First-principles data

formula & symmetry & case & method & remark & result \\
\hline
β-Si3N4(0001) with 6.0 NH2 and 6.0 NH per nm² & - & band of the antisymmetric N-H stretch of hydrogen-bonded NH2 bonded to Si (one mode per cell) at the reacting site after the step N-H* + MoCl5 → N-MoCl4* + HCl, 1.5 nm² cell & r2SCAN+rVV10 & not checked against measurements; the product may have lower forms & IR band intensity per simulation cell (electric field along the surface normal) 17 km/mol \\
SiH3 adlayer on the Si-terminated (10-11) surface of hexagonal MoSi2 & - & surface cell area 1.07 nm² & rev-vdW-DF2 & not checked against measurements & average formation energy per adsorbed species at 0.9 per square nanometre, relative to SiH4 and H2 in the gas phase -0.80 eV; average formation energy per adsorbed species at 2.8 per square nanometre, relative to SiH4 and H2 in the gas phase -0.68 eV; average formation energy per adsorbed species at 3.7 per square nanometre, relative to SiH4 and H2 in the gas phase -0.58 eV \\
tetragonal (P4mm) PbTiO3(001) sandwiched between SrO-terminated SrRuO3(001) electrodes under short-circuit conditions & - & thickness 13 cation planes, terminated by TiO2, SrRuO3 in the cubic perovskite structure strained to match the ferroelectric, abrupt junctions, single-domain state & r2SCAN+rVV10 & not checked against measurements & algebraically smaller principal strain of the electrode made commensurate with the film (compression negative) -1.0 %; highest eigenvalue of the in-plane strain tensor of the electrode matched to the film (tension positive) -1.0 % \\
the transition state for diffusion of N into the Pt(111) surface & - & the most weakly bound atom of an adsorbed layer of 4.2 N atoms/nm² (2 per cell), with the others left on the surface, between its most stable site on the surface and that up to 2.15 Å deep & rev-vdW-DF2 & - & height of N relative to the top atomic plane of the clean surface 0.20 angstrom; nearest-neighbor N–Pt distance 1.88 angstrom; nearest-neighbor N–N distance between this atom and the rest of the layer 4.37 angstrom; atoms-in-molecules (AIM) charge of nitrogen -0.63 e \\
gas-phase reaction PBr3 + NH3 → PBr2(NH2) + HBr & - & - & ωB97M(2)//PBE0-D3(BJ) & not checked against measurements & ΔH_298K for the reaction 3.2 kJ/mol \\
amorphous Si44O66 (SiOₓ, x = 1.5) & - & one H2O molecule, static structure, most stable location in one simulation box, center-to-nearest-atom distance in undisturbed glass: 2.78 Å, shortest contact: H···O 2.02 Å & r2SCAN+rVV10 & the glass is a bond-switching model & atoms-in-molecules (AIM) net molecular charge 0.00 e; internuclear distance of the longest bond in the molecule 0.970 angstrom; max. atomic displ. (host atoms) 0.11 angstrom; strain energy stored in the glass 0.06 eV \\
SiGe & F-43m, no. 216 & Ge PKA, PKA coordinated by 4 Si, 144-atom supercell, 0 K, recoil direction [0.17 -1 0.01], 48° from the direction to a bonded neighbor, impact parameter 1.6 Å with the Si atom 4.3 Å ahead, single trajectory, PKA energy 18.8 eV & r2SCAN molecular dynamics & - & ΔE_pot at 6.12 fs (relative to the pristine crystal) 1.09 eV; ΔE_pot at 7.76 fs (relative to the pristine crystal) 1.66 eV; ΔE_pot at 12.87 fs (relative to the pristine crystal) 3.47 eV; ΔE_pot at 18.37 fs (relative to the pristine crystal) 4.65 eV; ΔE_pot at 26.3 fs (relative to the pristine crystal) 5.64 eV; ΔE_pot at 39.11 fs (relative to the pristine crystal) 7.39 eV \\
alpha-alumina & - & Sc dopant on an Al site, neutral point defects, number density 1·10²⁰ cm⁻³ & r2SCAN + T-matrix and Boltzmann transport & this method missed its lab check & average rate of phonon scattering by defects at 2 THz 0.20 ns⁻¹; average rate of phonon scattering by defects at 3 THz 1.2 ns⁻¹; average rate of phonon scattering by defects at 4 THz 5.1 ns⁻¹; average rate of phonon scattering by defects at 6 THz 110 ns⁻¹; average rate of phonon scattering by defects at 8 THz 100 ns⁻¹; average rate of phonon scattering by defects at 12 THz 84 ns⁻¹ \\
monoclinic hafnium oxide & P21/c, no. 14 & Tc dopant on a Hf site, total spin moment of 3 μB in the 0 charge state and 2 μB in the -1 charge state & DD-r2SCAN & - & (0/−) level relative to the valence band maximum 4.41 eV; (0/−) level's depth below the conduction band minimum 2.17 eV \\
W & Im-3m & N migration by the interstitial mechanism, path: the lowest for long-range travel & RPBE & - & migration barrier 0.70 eV \\
non-crystalline SiO2 with 4.1 surface OH groups per square nanometer & - & H2O adsorbed on a full inhibitor layer of pivalic acid (bound by tBuCOOH + OH* → C5H9O2* + H2O; 2.8 per nm²), 1.45 nm² surface unit cell, gas-phase pressure of 10 Pa & transition-state theory on ωB97M-V//r2SCAN+rVV10 & r2SCAN+rVV10 missed its lab check on layers' densities and losses; one patch of a glass that a learned potential made; the slab has a lower form & base-10 logarithm of the equilibrium fractional coverage of the intact adsorbate at 250 °C, without reactions -6.2 \\
Ruddlesden-Popper-type Sr2TiO4 with lead substituting for 2 of the strontium atoms in 4 formula units & - & lowest-energy config. found, stress = 0, SG P-1 & r2SCAN+rVV10 & not checked against measurements & largest deviation of O from its ideal lattice site 0.35 angstrom \\